Calculated properties

With PBEsol, we obtain for AgAuCs2Cl6 (Fm-3m) an electronic density of states near the Fermi level (within about 0.2 eV) of 0.229 states/eV per atom. Calculations on WMoGeSi3 (Cm) (+3% uniaxial strain along [100]) with PET-OMat-S (machine-learned potential) yield a V/N of 14.3 Å3/atom. With PBEsol+D3(BJ), we obtain for 2H-SnS2 (P-3m1) a V/N of 21.0 Å3/atom. Calculations on NbZr2HfO8 (P-4m2) (+3% [100] uniaxial strain) with PBEsol yield a lattice parameter c of 10.19 Å, a crystallographic density Dx of 7.363 g/cm³, a ⟨dNN⟩ of 2.063 Å, a smallest first-neighbour distance of niobium of 2.025 Å, a maximum distance from Nb to its first-shell neighbors of 2.074 Å and a ⟨ε⊥⟩ of -0.907 %. Calculations on tetragonal LaOCl (P4/nmm) with PET-OMat-S+D3(BJ) (machine-learned potential) yield a C44 of 30.31 GPa, a ν_VRH of 0.300, a longitudinal sound speed in the polycrystalline material of 4.742 km/s, a transverse elastic wave velocity in the polycrystal of 2.535 km/s and a Debye characteristic temperature from elastic data of 314.6 K. Calculations on Fe4CoNi3 (I4/mmm) with PBEsol (remark: doubtful) yield a spin polarization near the Fermi level of -31.64 %. Calculations on LuGaO3 (Cm) with HSE06@PBE (remark: doubtful: the cells may differ in a second way, such as a distortion that only some of them made, so their differences needn't come from the stated change) yield a computed E_gap of 4.27 eV. With GLLB-SC, we obtain for TiSiC2 (P63mc) (-3% [1-100] uniaxial strain) a mh* (harmonic average over directions) of 0.730 m_0. Calculations on RuHgAs2 (R3m) with PBE yield a computed E_gap of 0.00 eV. Calculations on Mg2SSe (P-4m2) (+0.8% [001] uniaxial strain) with PBE+D3(BJ) yield a computed E_gap of 2.88 eV. With PET-OMat-S (machine-learned potential), we obtain for RuPt3SiGe3 (Pm) a Voigt–Reuss–Hill shear modulus of 59.79 GPa and an E_VRH of 159.4 GPa. Calculations on MgO (magnesia) with PBE yield a static dielectric constant ε0 of 11.1. In experiments on it, the static permittivity is 9.8 (bulk). With GFN1-xTB (tight binding), we obtain for Ge3Si (R3m) (-2% biaxial strain in the (10-10) plane) (remark: without LO-TO splitting) an ω_max(Γ) of 338 cm⁻¹. Calculations on GeC (germanium carbide) (P3m1) (-4.5% (0001) biaxial strain, out-of-plane dimension fixed) with PBEsol0 yield a computed E_gap of 3.37 eV. Calculations on Co6Zr7 (R-3m) with PBE yield a V/N of 16.3 Å3/atom. Calculations on WO3 (tungstic oxide) (P-421m) with PBE yield a crystallographic density Dx of 6.723 g/cm³, a ⟨dNN⟩ of 1.797 Å, an a-axis length of 7.624 Å, a lattice parameter c of 3.941 Å and a minimum distance from W to any other atom of 1.771 Å. Measurements on WO3 (P21/c) find a density of 7.16 g/cm³.